1. titanium niobium carbide TiNb3C4 (Cmmm), isolated Se solute atom: r2SCAN enthalpy of solution of Se substituting for C 2.09 eV, enthalpy of solution of Se substituting for C at the solubility limit 3.10 eV, volume change per Se atom substituting for C 13.9 Å3